formula & space group & system & theory & result \\
\hline
La$_3$Si$_2$C$_2$ & I4/mmm & - & mBEEF & formation energy -0.39 eV/atom \\
AgCu$_2$AsSe$_4$ & P-42m & - & HSE06 & density of states within about 0.2 eV of the Fermi level 0.424 states/eV per atom \\
Be2Cd3SSe4 & I-4m2 & +1.5% biaxial strain in the (001) plane & HSE06 & theoretical smallest direct gap 2.048 eV; energy relative to the unstrained cell 2.072 meV/atom; mean in-plane stress, positive in tension 1.060 GPa \\
C$_{10}$H$_{14}$O$_4$Pt & P-1 & - & rVV10 & theoretical smallest direct gap 2.352 eV \\